## beta-Si3N4 (P63/m), Sb on N's site, on the N site with 3 Si neighbours at a mean 1.74 Å, net spin 0 μB at charge -2 and 1 μB at charge -3
HSE06 hybrid DFT results
remark: it has rearranged away from the named sites; one charge is never the lowest (negative U); such barriers missed their lab check, and real ones can be far lower
ΔEb for electron capture, q = -2 (classical, from potential energy curves along the configuration coordinate): 0.05 eV
Marcus-theory energy barrier to electron capture, initial charge -2: 0.05 eV

## 4H-SiC, Pt_{Si} center, Si(h) site, total magnetization 1 μ_B (q = +1) and 2 μ_B (q = 0)
HISS results
remark: the spin is unsure; from an extrapolated curve; such barriers missed their lab check, and real ones can be far lower
classical hole capture barrier at charge 0 from the configuration coordinate diagram: 0.90 eV

## monoclinic HfO2 (P21/c), Ba on Hf's site, net spin 1 μB at charge -1 and 0 μB at charge -2
HISS results
remark: one charge is never the lowest (negative U); the host also self-traps holes; from an extrapolated curve; such barriers missed their lab check, and real ones can be far lower
classical hole capture barrier at charge -2 from the configuration coordinate diagram: 0.10 eV

## low quartz (SiO2), Mg_{Si}–H_{i}, net spin moment: 0 μB for charge +1, 1 μB for charge 0, metastable defect configuration for charge 0
r2SCAN meta-GGA results
remark: it has rearranged away from the named sites; one vibration describes it poorly; from an extrapolated curve; such barriers missed their lab check, and real ones can be far lower
ΔEb for electron capture, q = +1 (classical, from potential energy curves along the configuration coordinate): 0.15 eV

## wurtzite GaN (P6_3mc, no. 186), Mn_{Ga}–V_{Ga}, total spin moment of 4 μB in the +1 charge state and 5 μB in the 0 charge state
r2SCAN meta-GGA results
remark: the spin is unsure; a lower electronic state was found; from an extrapolated curve; such barriers missed their lab check, and real ones can be far lower
ΔEb for electron capture, q = +1 (classical, from potential energy curves along the configuration coordinate): 0.19 eV

## diamond cubic Si (Fd-3m), C on Si's site next to interstitial Cu, net spin 1 μB at charge 0 and 0 μB at charge -1, in a metastable form at charge 0
DD-r2SCAN results
remark: one charge is never the lowest (negative U); the pair isn't bound at some charges; one vibration describes it poorly; such barriers missed their lab check, and real ones can be far lower
ΔEb for electron capture, q = 0 (classical, from potential energy curves along the configuration coordinate): 0.02 eV
Marcus-theory energy barrier to electron capture, initial charge 0: 0.00 eV
hole capture barrier from Marcus theory (initial charge state -1): 0.11 eV

## InGaZnO4 (P2/m, no. 10), V_{O}–H_{i}, cations ordered, O site, first shell of 1 Ga + 3 In with mean distance 2.15 Å, m_tot = 0 μB at q = +3 and 1 μB at q = +2, metastable (not lowest-energy) state at q = +2
DD-r2SCAN results
remark: one charge is never the lowest (negative U); the pair isn't bound at some charges; an unsure charge correction; such barriers missed their lab check, and real ones can be far lower
classical hole capture barrier at charge +2 from the configuration coordinate diagram: 1.18 eV

## β-Ga2O3 (C2/m, no. 12), C_{O} center, 3-coordinate O site, mean O–Ga bond length 1.87 Å, spin-only moments 1 μB (charge +1) and 0 μB (charge 0)
r2SCAN meta-GGA results
remark: one charge is never the lowest (negative U); such barriers missed their lab check, and real ones can be far lower
ΔEb for electron capture, q = +1 (classical, from potential energy curves along the configuration coordinate): 0.05 eV
Marcus-theory energy barrier to electron capture, initial charge +1: 0.10 eV